Relaxed structures from a DFT study of the reaction O-H* + O-WCl4* → (O)2WCl3* + HCl (later ligand exchange; following O-H* + WCl5 → O-WCl4* + HCl; the grafted W is bonded to one O and one OH of the surface) on amorphous InGaZnO4 with 6.9 OH per nm²

They can include metastable forms and reference structures, such as a clean host or a free molecule. Learned potentials proposed many of the starting structures, and made any amorphous part.

A slab (Cl3Ga12H12In12O55WZn12, net moment 1 μB), relaxed in r2SCAN+rVV10 with the first 49 atoms held:
107
Lattice="10.829 0 0 0.3179 10.7511 0 0 0 27.5" pbc="T T F"
H 6.159 1.301 6.038
H 9.985 6.903 6
O 6.706 1.677 6.732
H 1.832 8.44 6.737
O 10.09 6.826 6.95
O 8.868 9.608 7.05
H 6.772 5.285 7.134
O 2.513 8.651 7.381
H 3.297 10.146 7.561
Zn 3.717 7.121 7.902
Zn 6.086 3.032 8.03
O 6.423 4.947 7.963
O 2.601 5.678 8.016
In 7.698 0.346 8.124
Zn 0.766 6.134 8.088
Ga 9.493 8.29 8.071
O 3.888 10.652 8.162
O 5.386 7.717 8.442
O 4.489 2.702 9.114
O 0.259 7.92 9.051
O 1.716 3.176 9.243
Zn 1.709 9.127 9.236
Ga 4.83 9.322 9.173
O 7.258 2.042 9.269
In 2.622 1.39 9.402
H 9.552 5.044 9.396
O 10.501 5.272 9.447
O 8.415 7.617 9.45
O 6.345 10.305 9.376
In 3.377 4.463 9.578
In 6.727 6.307 9.645
O 9.246 10.39 9.787
O 0.994 0.127 9.881
O 3.435 8.628 10.243
In 5.629 1.426 10.6
O 8.09 4.944 10.619
O 4.987 5.459 10.582
Ga 10.218 0.599 10.681
O 9.913 2.411 10.734
Zn 8.079 2.971 10.749
In 10.23 7.105 10.838
In 7.68 9.351 10.783
In 0.573 3.853 10.89
O 3.678 0.929 11.12
O 2.184 5.177 11.183
Zn 4.381 7.154 11.381
O 6.286 7.765 11.385
O 6.467 2.804 11.964
Zn 2.419 8.978 11.968
O 6.43 0.008 11.95
O 0.571 8.467 11.974
Zn 5.45 4.369 12.126
O 1.56 2.404 12.158
O 10.447 5.534 12.211
Ga 8.737 4.954 12.411
O 8.778 8.313 12.417
O 9.991 0.31 12.518
Ga 2.916 1.222 12.889
O 3.318 7.345 12.991
Ga 7.124 7.624 13.012
Ga 10.238 9.326 13.13
In 2.407 5.424 13.238
O 8.979 3.329 13.254
In 10.74 2.103 13.411
O 3.066 10.105 13.395
O 7.504 5.85 13.477
In 6.343 1.097 13.639
O 4.336 4.632 13.63
O 4.388 1.829 13.937
Zn 4.2 8.744 14.295
O 6.048 8.087 14.366
O 1.568 1.337 14.456
O 7.859 10.4 14.535
O 1.135 4.277 14.562
Ga 4.945 3.433 14.89
O 10.659 9.515 14.933
Ga 8.429 3.155 15.031
O 6.677 2.688 15.051
Zn 1.769 10.271 15.174
O 9.754 1.956 15.413
Ga 7.532 5.999 15.39
Zn 9.057 0.22 15.622
O 8.953 4.809 15.747
O 2.525 8.497 15.741
Ga 7.009 9.193 15.672
Ga 10.821 4.971 15.82
O 5.96 5.198 15.915
H 5.253 5.861 15.899
O 8.141 7.623 15.914
O 5.27 9.813 15.942
In 1.84 2.511 16.095
O 3.147 5.961 16.332
O 0.465 6.711 16.252
O 3.787 3.297 16.379
Zn 9.912 8.28 16.358
H 3.712 4.189 16.758
H 4.901 10.135 16.771
O 1.927 0.575 16.89
W 2.185 7.238 16.967
O 8.355 9.962 16.999
O 0.536 3.776 17.184
H 1.596 0.288 17.747
H 0.902 4.287 17.941
H 8.339 10.036 17.958
Cl 0.409 8.976 18.104
Cl 3.699 8.229 18.44
Cl 1.564 5.951 18.971

A slab (Cl3Ga12H12In12O55WZn12, net moment 1 μB), relaxed in r2SCAN+rVV10 with the first 49 atoms held:
107
Lattice="10.829 0 0 0.3179 10.7511 0 0 0 27.5" pbc="T T F"
H 6.159 1.301 6.038
H 9.985 6.903 6
O 6.706 1.677 6.732
H 1.832 8.44 6.737
O 10.09 6.826 6.95
O 8.868 9.608 7.05
H 6.772 5.285 7.134
O 2.513 8.651 7.381
H 3.297 10.146 7.561
Zn 3.717 7.121 7.902
Zn 6.086 3.032 8.03
O 6.423 4.947 7.963
O 2.601 5.678 8.016
In 7.698 0.346 8.124
Zn 0.766 6.134 8.088
Ga 9.493 8.29 8.071
O 3.888 10.652 8.162
O 5.386 7.717 8.442
O 4.489 2.702 9.114
O 0.259 7.92 9.051
O 1.716 3.176 9.243
Zn 1.709 9.127 9.236
Ga 4.83 9.322 9.173
O 7.258 2.042 9.269
In 2.622 1.39 9.402
H 9.552 5.044 9.396
O 10.501 5.272 9.447
O 8.415 7.617 9.45
O 6.345 10.305 9.376
In 3.377 4.463 9.578
In 6.727 6.307 9.645
O 9.246 10.39 9.787
O 0.994 0.127 9.881
O 3.435 8.628 10.243
In 5.629 1.426 10.6
O 8.09 4.944 10.619
O 4.987 5.459 10.582
Ga 10.218 0.599 10.681
O 9.913 2.411 10.734
Zn 8.079 2.971 10.749
In 10.23 7.105 10.838
In 7.68 9.351 10.783
In 0.573 3.853 10.89
O 3.678 0.929 11.12
O 2.184 5.177 11.183
Zn 4.381 7.154 11.381
O 6.286 7.765 11.385
O 6.467 2.804 11.964
Zn 2.419 8.978 11.968
O 6.645 0.119 11.954
O 0.597 8.422 11.959
O 1.488 2.407 12.163
Zn 5.747 4.591 12.243
O 10.419 5.544 12.223
Ga 8.684 5.015 12.419
O 8.801 8.327 12.41
O 9.979 0.268 12.524
Ga 2.87 1.257 12.829
O 3.258 7.343 12.934
O 8.975 3.381 13.25
In 2.418 5.425 13.229
O 7.183 5.724 13.205
Ga 7.155 7.584 13.172
Ga 10.313 9.269 13.151
O 2.862 10.204 13.308
In 10.66 2.055 13.436
In 6.463 1.169 13.642
O 4.303 4.568 13.572
O 4.392 1.645 13.909
O 5.901 8.744 13.946
Zn 4.027 8.724 14.101
O 1.617 1.546 14.483
Ga 4.757 3.259 14.73
O 1.238 4.476 14.729
O 10.892 9.604 14.907
O 6.574 2.897 14.997
Ga 8.352 3.304 15.007
O 8.009 7.794 15.047
Zn 1.896 10.469 15.141
O 7.272 0.001 15.208
O 9.613 1.984 15.375
Ga 6.796 9.141 15.509
Zn 9.136 0.184 15.808
O 9.012 4.813 15.822
O 3.537 9.514 15.841
Ga 10.891 5.167 15.914
Cl 3.532 6.531 16.076
In 1.747 2.648 16.164
O 3.755 3.351 16.327
Ga 8.559 6.59 16.27
O 10.42 6.823 16.457
H 3.75 4.268 16.654
Zn 11.014 8.612 16.676
O 1.241 0.791 16.997
O 5.738 8.631 16.96
O 0.691 4.054 17.332
O 9.546 9.709 17.308
W 3.599 8.57 17.449
H 6.264 7.945 17.452
H 1.802 0.497 17.732
O 7.483 6.798 17.703
O 1.862 8.485 17.694
H 10.851 3.689 17.92
H 9.583 10.056 18.202
H 7.382 6.079 18.33
Cl 3.968 10.472 18.757
Cl 4.382 7.205 19.204

A slab (Cl3Ga12H12In12O55WZn12, net moment 1 μB), relaxed in r2SCAN+rVV10 with the first 49 atoms held:
107
Lattice="10.829 0 0 0.3179 10.7511 0 0 0 27.5" pbc="T T F"
H 6.159 1.301 6.038
H 9.985 6.903 6
O 6.706 1.677 6.732
H 1.832 8.44 6.737
O 10.09 6.826 6.95
O 8.868 9.608 7.05
H 6.772 5.285 7.134
O 2.513 8.651 7.381
H 3.297 10.146 7.561
Zn 3.717 7.121 7.902
Zn 6.086 3.032 8.03
O 6.423 4.947 7.963
O 2.601 5.678 8.016
In 7.698 0.346 8.124
Zn 0.766 6.134 8.088
Ga 9.493 8.29 8.071
O 3.888 10.652 8.162
O 5.386 7.717 8.442
O 4.489 2.702 9.114
O 0.259 7.92 9.051
O 1.716 3.176 9.243
Zn 1.709 9.127 9.236
Ga 4.83 9.322 9.173
O 7.258 2.042 9.269
In 2.622 1.39 9.402
H 9.552 5.044 9.396
O 10.501 5.272 9.447
O 8.415 7.617 9.45
O 6.345 10.305 9.376
In 3.377 4.463 9.578
In 6.727 6.307 9.645
O 9.246 10.39 9.787
O 0.994 0.127 9.881
O 3.435 8.628 10.243
In 5.629 1.426 10.6
O 8.09 4.944 10.619
O 4.987 5.459 10.582
Ga 10.218 0.599 10.681
O 9.913 2.411 10.734
Zn 8.079 2.971 10.749
In 10.23 7.105 10.838
In 7.68 9.351 10.783
In 0.573 3.853 10.89
O 3.678 0.929 11.12
O 2.184 5.177 11.183
Zn 4.381 7.154 11.381
O 6.286 7.765 11.385
O 6.467 2.804 11.964
Zn 2.419 8.978 11.968
O 6.67 0.146 11.939
O 0.598 8.447 11.966
O 10.42 5.521 12.208
Zn 5.737 4.604 12.258
O 8.804 8.3 12.34
O 1.57 2.448 12.398
Ga 8.692 4.975 12.431
O 10.014 0.294 12.51
Ga 2.973 1.24 12.863
O 3.266 7.345 12.948
Ga 7.173 7.573 13.133
Ga 10.236 9.28 13.113
In 2.406 5.41 13.221
O 7.186 5.712 13.2
O 8.949 3.322 13.264
O 2.939 10.16 13.422
In 10.676 2.029 13.519
In 6.598 1.314 13.578
O 4.319 4.619 13.636
O 4.461 1.679 13.924
O 6.037 8.901 13.887
Zn 4.19 8.697 13.996
O 1.11 4.58 14.689
O 1.555 1.368 14.845
Ga 4.823 3.295 14.775
O 8.028 7.777 14.929
O 10.679 9.6 14.854
O 7.487 0.139 15.05
O 6.645 2.991 15.037
Zn 1.673 10.214 14.962
Ga 8.455 3.377 15.082
Ga 7.037 9.29 15.382
O 9.748 2.096 15.477
Zn 9.267 0.252 15.813
O 9.167 4.906 15.773
O 4.273 8.16 15.91
In 1.683 2.981 15.996
Ga 0.319 5.568 16.078
Ga 8.523 6.557 16.145
O 3.754 3.348 16.322
O 2.05 6.58 16.261
O 10.224 7.037 16.632
O 1.937 9.258 16.693
H 3.91 4.148 16.875
W 3.016 7.838 17.087
O 6.832 9.109 17.214
O 0.763 4.24 17.411
Zn 10.901 8.653 17.365
H 7.015 7.817 17.52
O 7.32 6.759 17.594
H 5.979 9.36 17.616
O 9.789 10.172 17.565
H 6.501 6.236 17.676
H 8.938 10.001 17.986
H 1.304 4.61 18.124
Cl 4.26 5.869 18.088
Cl 4.171 9.057 18.808
Cl 1.299 7.537 19.051
